DFT results

## rhombohedral MgSe (magnesium selenide) in R3m, uniaxially strained by +1.6% along [1-100]
r²SCAN results
avg. transverse strain εT: -0.540 %

## tetragonal CuO (copper(II) oxide) in P4_2/mmc, uniaxially strained by +1.2% along [001]
r²SCAN results
avg. transverse strain εT: -0.527 %

## BeHgZn2S4 in R3m, -1.5% uniaxial strain along [1-100]
r²SCAN results
avg. transverse strain εT: 0.447 %

## wurtzite zinc(II) oxide, uniaxially strained by +1% along [11-20]
r²SCAN results
avg. transverse strain εT: -0.374 %

## InGaZnO4 in R3m, -4.5% uniaxial strain along [11-20]
r²SCAN results
avg. transverse strain εT: 1.532 %

## GeSiC in P3m1, -3% uniaxial strain along [0001]
r²SCAN results
avg. transverse strain εT: 1.151 %

## trigonal Cu2Ga3 in P-3m1, uniaxially strained by +0.75% along [0001]
r²SCAN results
avg. transverse strain εT: -0.212 %

## ZnTa2O6 in P42/mnm, -1.5% uniaxial strain along [001]
r²SCAN results
avg. transverse strain εT: 0.528 %